First-principles data

Calculations on an Ag interstitial defect (Ag_i) in ferroelectric orthorhombic zirconia with DD-RSH-CAM (remark: a further charge may be stable; a lower state may be missing; the carriers may be the host's own; this method missed its lab check) yield a highest stable charge state of 3 e and a lowest stable charge state of -1 e.

With transition-state theory on optB88-vdW//r2SCAN+rVV10, we obtain for tetrakis(dimethylamido)hafnium adsorbed on a full inhibitor layer of chlorotrimethylsilane (bound by SiMe3Cl + H* → SiC3H9* + HCl; 2.5 per nm²) on OH-terminated amorphous HfO2 (6.7 OH nm⁻²) (surface cell area 1.19 nm²) (remark: not checked against measurements; one patch of a glass that a learned potential made; with estimated vibrations) a molecular desorption activation energy from the local Arrhenius slope at 250 °C of 1.08 eV, a common logarithm of k_des in s⁻¹ for the molecularly adsorbed species leaving intact at 150 °C of 6.2, a common logarithm of k_des in s⁻¹ for the molecularly adsorbed species leaving intact at 250 °C of 8.7 and a common logarithm of k_des in s⁻¹ for the molecularly adsorbed species leaving intact at 350 °C of 10.4.

With HSE06 on r2SCAN geometries, we obtain for an O atom (bonded to 2 In and 1 Zn; 2.88 Å from the defect) at an O vacancy holding one H (charge -1; as H on metal; the missing O was bonded to 1 Ga and 3 Zn; nearest metals Zn at 2.0 Å, Ga at 2.2 Å, Zn at 2.5 Å, Zn at 2.5 Å and Zn at 2.7 Å) in low-density a-InGaZnO4 model with ρ = 5.53 g·cm⁻³ (remark: such values missed their lab check; a learned potential made the glass; it may ionize in a larger cell; metals trap two of the electrons, and in HSE06 such forms are almost never as stable as charge +1) a ¹⁷O quadrupole coupling constant (C_Q) of 5.18 MHz.

With rev-vdW-DF2, we obtain for CF2O(ads) → CF2(ads) + O(ads) on the Cu(111) surface a stretched O-C bond length in the TS geometry (bond breaking) of 2.24 Å, an imaginary frequency of the transition state (magnitude, rigid slab) of 145 cm-1, a net charge on the adsorbate at the saddle point (Bader partitioning) of -1.01 e and a ZPE correction to the forward barrier of -0.08 eV.

Calculations on polar orthorhombic (Pca21) Hf0.5Zr0.5O2 with Ce on 6.25% of the cation sites ((111) film at -1% biaxial strain, one quasi-random Hf15Zr15Ce2O64 cell, uniform polarization reversal with oxygen crossing the cation planes, through Pbcm) with HSE06 on r2SCAN+rVV10 geometries yield a theoretical bandgap (at the transition state) of 4.01 eV.

With DD-r2SCAN, we obtain for interstitial vanadium (V, which isn't a vacancy) in diamond-cubic Ge (space group Fd-3m) (net spin 3 μB at charge +2 and 4 μB at charge +1) (remark: such values missed their lab check) a lattice relaxation energy in charge state +2, starting from the relaxed structure of charge state +1 of 0.01 eV, a Huang–Rhys factor S for relaxation in charge state +2 from the geometry of charge state +1 of 0.89, an effective vibrational quantum ħΩ at charge +2 along the generalized coordinate Q between charge states +2 and +1 of 17 meV, a lattice relaxation energy in charge state +1, starting from the relaxed structure of charge state +2 of 0.01 eV, a Huang–Rhys factor S for relaxation in charge state +1 from the geometry of charge state +2 of 0.86 and an effective vibrational quantum ħΩ at charge +1 along the generalized coordinate Q between charge states +2 and +1 of 17 meV.

With r2SCAN ΔSCF on r2SCAN+rVV10 geometries, we obtain for a P atom (bonded to 3 C and Au) of gaseous trimethyl(trimethylphosphine)gold (AuMe3(PMe3)) (free molecule) (remark: its lab check passed, but lacked some of these elements) a P 2p3/2 binding energy (referenced to the vacuum level, calibrated to one measured line) of 136.85 eV, a P 2p3/2 binding energy shift relative to P bonded to 3 H in gas-phase PH3 of -0.19 eV, an initial-state contribution to the P 2p3/2 core-level shift relative to P bonded to 3 H in gas-phase PH3 of 1.05 eV and a P 2p3/2 final-state shift (screening part only) vs. P bonded to 3 H in PH3(g) of -1.24 eV.

Calculations on an isolated neutral Si–V atom pair (lowest state found, head-on (180° c.m. scattering), c.m. energies) with scalar-relativistic ωB97M-V (remark: not checked against measurements) yield a classical turning point at 1000 eV of 0.440 Å and a classical turning point at 3000 eV of 0.288 Å.